intermediate in the aqueous oxidation of the In-As bond of In(OH)2(H2O)-AsH2 (a cluster model of InAs) by Br2, 3 further explicit waters, etchant at 1 mol/L, multistep oxidation; at this point: with the bond whole and no new group other than water on the metal after the oxidant has split by ωB97M-V/SMD//B3LYP-D4 => In-As WBO (bond to leaving group) 0.38, partial charge on the central In from IAO population analysis 1.53 e, charge of the departing As atom in the intrinsic atomic orbital basis 0.48 e
first transition state in the aqueous cleavage of the In-As bond of In(OH)2(H2O)-AsH2 (a cluster model of InAs) by acetic acid, 3 further explicit waters, etchant at 1 mol/L, a path on which the metal first binds the new group; at this point: In-O forms by ωB97M-V/SMD//B3LYP-D4 => In-As WBO (bond to leaving group) 1, partial charge on the central In from IAO population analysis 1.29 e, charge of the departing As atom in the intrinsic atomic orbital basis -0.10 e, WBI(In–O, forming) 0.10
third transition state in the aqueous cleavage of the In-As bond of In(OH)2(H2O)-AsH2 (a cluster model of InAs) by water (helped by NH3), 3 further explicit waters, etchant at 1 mol/L, a path on which the metal first binds the new group; at this point: In-N breaks by ωB97M-V/SMD//B3LYP-D4 => In-As WBO (bond to leaving group) 0.48, partial charge on the central In from IAO population analysis 1.43 e, charge of the departing As atom in the intrinsic atomic orbital basis 0.29 e
first transition state in the aqueous oxidation of the In-As bond of In(OH)2(H2O)-AsH2 (a cluster model of InAs) by H2O2, 3 further explicit waters, etchant at 1 mol/L, multistep oxidation; at this point: As-O forms, O-O breaks and 2 H transfers by ωB97M-V/SMD//B3LYP-D4 (remark: probably too high, as this functional overestimates saddles with a long O-O bond) => In-As WBO (bond to leaving group) 0.86, partial charge on the central In from IAO population analysis 1.36 e, charge of the departing As atom in the intrinsic atomic orbital basis 0.05 e